Computed values

Crystal & Space group & Theory & Result \\
\hline
Ca$_{2}$GaIr$_{4}$Si$_{3}$ & #115 & DFT (r2SCAN) & field gradient Vzz (Ca) 1.30 ×10²¹ V/m²; field gradient's asymmetry (Ca) 0.08; quadrupole coupling size (Ca) 1.29 MHz; highest NQR line (Ca) 0.276 MHz; field gradient Vzz (Ga) -1.88 ×10²¹ V/m²; field gradient's asymmetry (Ga) 0.00 \\
Na$_{2}$NpO$_{6}$U & #14 & r²SCAN+U & field gradient Vzz (Na) -0.76 ×10²¹ V/m²; field gradient's asymmetry (Na) 0.10; quadrupole coupling size (Na) 1.90 MHz; highest NQR line (Na) 0.951 MHz \\
Fr4BeBi2 & R-3m & r²SCAN+rVV10 & field gradient Vzz (Be) -1.05 ×10²¹ V/m²; field gradient's asymmetry (Be) 0.00; quadrupole coupling size (Be) 1.34 MHz; highest NQR line (Be) 0.671 MHz; field gradient Vzz (Bi) -6.83 ×10²¹ V/m²; field gradient's asymmetry (Bi) 0.00 \\
Se$_{2}$Te & #4 & r²SCAN+rVV10 & field gradient Vzz (Te) -94.0 ×10²¹ V/m²; field gradient's asymmetry (Te) 0.20 \\
YVFe4 & F-43m & DFT (r2SCAN) & field gradient Vzz (Y) 0.00 ×10²¹ V/m²; field gradient Vzz (V) 0.00 ×10²¹ V/m²; field gradient Vzz (Fe) -8.34 ×10²¹ V/m²; field gradient's asymmetry (Fe) 0.00 \\
Ag$_{2}$S$_{4}$SnTi & #31 & DFT (r2SCAN) & field gradient Vzz (Sn) -6.66 ×10²¹ V/m²; field gradient's asymmetry (Sn) 0.52 \\
Ga$_{2}$Pd$_{8}$Sc & #12 & DFT (r2SCAN) & field gradient Vzz (Sc) -0.72 ×10²¹ V/m²; field gradient's asymmetry (Sc) 0.54; quadrupole coupling size (Sc) 3.85 MHz; highest NQR line (Sc) 0.800 MHz; field gradient Vzz (Ga) -3.64 ×10²¹ V/m²; field gradient's asymmetry (Ga) 0.89 \\
As$_{2}$Mg$_{3}$O$_{8}$ & #64 & DFT (r2SCAN) & field gradient Vzz (As) 5.31 ×10²¹ V/m²; field gradient's asymmetry (As) 0.06; quadrupole coupling size (As) 40.0 MHz; highest NQR line (As) 20.0 MHz \\
CuLaSi & #109 & DFT (r2SCAN) & field gradient Vzz (La) -6.94 ×10²¹ V/m²; field gradient's asymmetry (La) 0.49; quadrupole coupling size (La) 34.6 MHz; highest NQR line (La) 7.22 MHz; field gradient Vzz (Cu) 9.44 ×10²¹ V/m²; field gradient's asymmetry (Cu) 0.03 \\
La8AgZn2 & C2/m & DFT (r2SCAN) & field gradient Vzz (Ag) -2.34 ×10²¹ V/m²; field gradient's asymmetry (Ag) 0.33; field gradient Vzz (Zn) -2.91 ×10²¹ V/m²; field gradient's asymmetry (Zn) 0.26; quadrupole coupling size (Zn) 8.60 MHz; highest NQR line (Zn) 2.54 MHz \\
C11H15FN2O5 & C2 & r²SCAN+rVV10 & field gradient Vzz (F) 28.8 ×10²¹ V/m²; field gradient's asymmetry (F) 0.10 \\
Ru$_{4}$SnTi$_{3}$ & #47 & DFT (r2SCAN) & field gradient Vzz (Sn) 8.70 ×10²¹ V/m²; field gradient's asymmetry (Sn) 1 \\